DFT results

Task: estimate the DFT (r2SCAN) result for stannite CZGS (space group I-42m, no. 121) (on the lattice of Cu2ZnSnS4).
Answer: nearest-neighbor distance averaged over all atoms 2.320 Å and average Ge-site bond length (4 nearest neighbors) 2.295 Å

Task: estimate the DFT (r2SCAN) result for SrAg2GaSn (space group I4mm) (on the lattice of SrAg2GaGe).
Answer: nearest-neighbor distance averaged over all atoms 2.733 Å and average Sn-site bond length (5 nearest neighbors) 2.684 Å

Task: estimate the DFT (r2SCAN) result for fluorite-type strontium fluoride (+1.5% shear strain between [001] and [110]).
Answer: nearest-neighbor distance averaged over all atoms 2.500 Å, shortest Sr nearest-neighbour distance 2.500 Å and maximum distance from Sr to its first-shell neighbors 2.521 Å

Q: What does DFT (r2SCAN) give for SbSc2Se (space group R3m, no. 160) (on the lattice of Sc2SbTe)?
A: The nearest-neighbor distance averaged over all atoms is 2.936 Å and the average Se-site bond length (6 nearest neighbors) is 2.970 Å.

Q: What does DFT (r2SCAN) give for LaHf2Cd3In6 (space group C2/m) (on the lattice of LaHf2Zn3In6)?
A: The nearest-neighbor distance averaged over all atoms is 3.017 Å and the average Cd-site bond length (12 nearest neighbors) is 3.116 Å.

Task: estimate the DFT (r2SCAN) result for N2NbZr (space group P4/mmm, no. 123) (+1.12% shear strain between [110] and [001]).
Answer: nearest-neighbor distance averaged over all atoms 2.248 Å, shortest N nearest-neighbour distance 2.248 Å and maximum distance from N to its first-shell neighbors 2.252 Å

Q: What does DFT (r2SCAN) give for Cu2O (space group Cmcm)?
A: The nearest-neighbor distance averaged over all atoms is 1.856 Å, the a-axis lattice constant is 3.692 Å, the lattice parameter b is 7.213 Å and the smallest separation between any copper atom and another atom is 1.854 Å.

Task: estimate the DFT (r2SCAN) result for AlB2-type chromium diboride (+1.5% shear strain between [1-100] and [11-20]).
Answer: nearest-neighbor distance averaged over all atoms 1.906 Å, shortest Cr nearest-neighbour distance 2.292 Å and maximum distance from Cr to its first-shell neighbors 2.311 Å

Task: estimate the DFT (r2SCAN) result for Hg7Se6Te (space group R3m, no. 160) (on the lattice of Cd7Se6Te).
Answer: nearest-neighbor distance averaged over all atoms 2.666 Å and average Hg-site bond length (4 nearest neighbors) 2.684 Å

Task: estimate the DFT (r2SCAN) result for GaIn (space group Cmcm, no. 63) (on the lattice of InAl).
Answer: nearest-neighbor distance averaged over all atoms 2.941 Å and average Ga-site bond length (12 nearest neighbors) 2.998 Å

Q: What does DFT (r2SCAN) give for InPdTi (space group Cmcm, no. 63) (on the lattice of HfPdIn)?
A: The nearest-neighbor distance averaged over all atoms is 2.808 Å and the average Ti-site bond length (13 nearest neighbors) is 3.080 Å.

Q: What does DFT (r2SCAN) give for Al4PAs2Sb (space group I-4) (on the lattice of Ga4PAs2Sb)?
A: The nearest-neighbor distance averaged over all atoms is 2.441 Å and the average Al-site bond length (4 nearest neighbors) is 2.483 Å.

Task: estimate the DFT (r2SCAN) result for AgHg2GaSe4 (space group I-42m) (on the lattice of AgCd2GaSe4).
Answer: nearest-neighbor distance averaged over all atoms 2.508 Å and average Hg-site bond length (4 nearest neighbors) 2.667 Å

Task: estimate the DFT (r2SCAN) result for Bi2Rb (space group Fd-3m, no. 227) (on the lattice of CsBi2).
Answer: nearest-neighbor distance averaged over all atoms 3.661 Å and average Rb-site bond length (16 nearest neighbors) 4.104 Å

Task: estimate the DFT (r2SCAN) result for AuMo (space group Pmmn, no. 59) (on the lattice of TaAu).
Answer: nearest-neighbor distance averaged over all atoms 2.788 Å and average Mo-site bond length (12 nearest neighbors) 2.909 Å

Q: What does DFT (r2SCAN) give for GaLiRh2 (space group Fm-3m, no. 225) (on the lattice of LiRh2Al)?
A: The nearest-neighbor distance averaged over all atoms is 2.542 Å and the average Ga-site bond length (8 nearest neighbors) is 2.542 Å.

Q: What does DFT (r2SCAN) give for OSc6 (space group P-31m, no. 162) (-4.5% uniaxial strain along [0001], other dimensions held)?
A: The nearest-neighbor distance averaged over all atoms is 2.217 Å, the shortest O nearest-neighbour distance is 2.217 Å and the maximum distance from O to its first-shell neighbors is 2.217 Å.

Task: estimate the DFT-PBEsol result for HgPbS (space group P3m1, no. 156) (on the lattice of HgSnS).
Answer: nearest-neighbor distance averaged over all atoms 2.821 Å and average Pb-site bond length (6 nearest neighbors) 2.956 Å

Q: What does hybrid DFT (HSE06) give for copper aluminium diselenide (space group P42/m, no. 84) (+2.25% biaxial strain in the (001) plane, other dimensions held)?
A: The nearest-neighbor distance averaged over all atoms is 2.324 Å, the shortest Se nearest-neighbour distance is 2.294 Å and the maximum distance from Se to its first-shell neighbors is 2.416 Å.

Q: What does DFT (r2SCAN) give for La3Y3Zn3AlSn2 (space group Imm2) (on the lattice of La3Y3Zn3AlGa2)?
A: The nearest-neighbor distance averaged over all atoms is 3.143 Å and the average Sn-site bond length (8 nearest neighbors) is 3.205 Å.

Task: estimate the r2SCAN+D3(BJ) result for AgAl2C2Cl8CuO2 (space group P1, no. 1) (+1.5% uniaxial strain along [010], other dimensions held).
Answer: nearest-neighbor distance averaged over all atoms 1.864 Å, shortest O nearest-neighbour distance 1.125 Å and maximum distance from O to its first-shell neighbors 1.131 Å

Task: estimate the DFT (r2SCAN) result for thortveitite-type yttrium pyrosilicate (+2% biaxial strain in the (001) plane, other dimensions held).
Answer: nearest-neighbor distance averaged over all atoms 1.756 Å, shortest Y nearest-neighbour distance 2.279 Å and maximum distance from Y to its first-shell neighbors 2.364 Å

Q: What does HSE06+D3 give for Mg2S2Sc2Se3 (space group P-3m1, no. 164) (on the lattice of Mg2Ga2S2Se3)?
A: The nearest-neighbor distance averaged over all atoms is 2.461 Å and the average Sc-site bond length (4 nearest neighbors) is 2.483 Å.

Q: What does hybrid DFT (HSE06) give for Li4Sb2Sr (space group R-3m, no. 166) (+3% shear strain between [1-100] and [0001])?
A: The nearest-neighbor distance averaged over all atoms is 2.851 Å, the shortest Sb nearest-neighbour distance is 2.722 Å and the maximum distance from Sb to its first-shell neighbors is 3.040 Å.